a-SiO2 (4.1 OH/nm²), band of the bend of CH bonded to two C and Hf (the 6th highest in wavenumber of 6 such; 3 modes per cell) at the reacting site before the step O-H* + (O)2Hf(C5H5)(NMe2)* → (O)3Hf(C5H5)* + HNMe2 (earlier: HfCp(NMe2)3 binds at O-H and loses NMe2 as HNMe2, then the grafted group loses NMe2 as HNMe2 to another O-H), 1.5 nm² per periodic cell by PBEsol (remark: such values missed their lab check in r2SCAN+rVV10; one small patch, and a learned potential made the glass) → intensity-weighted band centre (harmonic) 798 1/cm
Si(100)-(2×1):H with one H bonded to each Si of every dimer, band of the skeletal bend at C bonded to two C and O (mixed with the rock of CH3 bonded to C; C-C stretch of CH bonded to two C; the highest in wavenumber of 4 such; 2 modes per cell) at the reacting site after the step Si-H* + Ir(acac)3 → Si-Ir(acac)2* + Hacac, 1.2 nm² per periodic cell by rev-vdW-DF2 (remark: the product may have lower forms) → intensity-weighted band centre (harmonic) 919 1/cm
4H-carborundum, B_Si-Sc_Si associate, 4H polytype, charge 0, C1 symmetry, local vibrational mode: the 2nd highest of 3, mostly of atoms other than the defect's B, in a phonon gap by HSE06 at r²SCAN's lattice (remark: its lab check passed, but had no case like this) → harmonic frequency ω 688 1/cm
amorphous Si3N4 with 4.3 NH2/nm² and 4.3 NH/nm², band of the bend of NH bonded to two Si (the lower in wavenumber of 2 such; one mode per cell) at the reacting site before the step N-H* + Hf(NMe2)4 → N-Hf(NMe2)3* + HNMe2, 1.2 nm² per periodic cell by r²SCAN+rVV10 (remark: such values missed their lab check in r2SCAN+rVV10; one small patch, and a learned potential made the glass) → harmonic frequency ω 1081 1/cm, ν̃_harm with H replaced by ²H 888 1/cm